r²SCAN gives VMnRuRh (F-43m) a density of states at the Fermi energy of 0.25 per eV per atom.
r²SCAN predicts that CaY4S4 (C2/m) has a density of states at the Fermi energy of 0.53 per eV per atom.
r²SCAN gives YPd6Cu (P4/mmm) a density of states at the Fermi energy of 0.89 per eV per atom.
r²SCAN predicts that VMo2B2 (Cmmm) has a density of states at the Fermi energy of 0.42 per eV per atom.
r²SCAN gives ZrRuPdGa (I-4m2) a density of states at the Fermi energy of 0.27 per eV per atom.
r2SCAN+rVV10 gives BaAuSb (I4_1md) a density of states at the Fermi energy of 0.034 per eV per atom.
r2SCAN+rVV10 gives GeTe (germanium(II) telluride) (R-3m) a density of states at the Fermi energy of 0.034 per eV per atom.
r²SCAN predicts that La6Zn2In (Immm) has a density of states at the Fermi energy of 1.15 per eV per atom.
r²SCAN gives CaPdAu2 (P4/mmm) a density of states at the Fermi energy of 0.23 per eV per atom.
r²SCAN predicts that MgAu6In (I4/mmm) has a density of states at the Fermi energy of 0.33 per eV per atom.
r²SCAN predicts that Ca2RhAg (Fm-3m) has a density of states at the Fermi energy of 0.31 per eV per atom.
r²SCAN predicts that YGeSe (P4/nmm) has a density of states at the Fermi energy of 0.30 per eV per atom.
r²SCAN predicts that Pd6PtAu5 (Cmmm) has a density of states at the Fermi energy of 0.84 per eV per atom.
r²SCAN gives Sc12Co5Sn (Immm) a density of states at the Fermi energy of 0.55 per eV per atom.
r2SCAN+rVV10 gives La2PtAs (Cmcm) a density of states at the Fermi energy of 0.73 per eV per atom.
r²SCAN predicts that Pd6PtGa2 (Fmmm) has a density of states at the Fermi energy of 0.44 per eV per atom.